Computed values

orthorhombic GaIn4AsSb4 (Imm2, no. 44) by PBEsol → lowest optical phonon at the zone centre (negative if imaginary) 32.66 cm⁻¹
tetragonal ZrBaN2 (P4/nmm, no. 129), at 8 GPa by PBEsol → lowest optical phonon at the zone centre (negative if imaginary) 86.29 cm⁻¹
monoclinic Ga2In2S3Se (Cm, no. 8), +3% biaxial (100) strain at constant perpendicular cell length by HSE06+D3(BJ) → lowest optical phonon at the zone centre (negative if imaginary) 54.08 cm⁻¹
monoclinic ZnHgBe2Te4 (Cm, no. 8) by r²SCAN → lowest optical phonon at the zone centre (negative if imaginary) 27.01 cm⁻¹
rhombohedral Si5C3 (R3m, no. 160), under uniaxial strain of -2% in the [0001] direction by Tersoff (force field) → lowest optical phonon at the zone centre (negative if imaginary) 131.1 cm⁻¹
monoclinic Rh2IrV3 (C2/m, no. 12) by r²SCAN → lowest optical phonon at the zone centre (negative if imaginary) 75.64 cm⁻¹
Hg2Zn2Se3Te (Cm) by PET-OMAD-S (machine-learned potential) → lowest optical phonon at the zone centre (negative if imaginary) 19.63 cm⁻¹
cubic PtCa4 (Pm-3m, no. 221) by HSE06 → lowest optical phonon at the zone centre (negative if imaginary) 54.42 cm⁻¹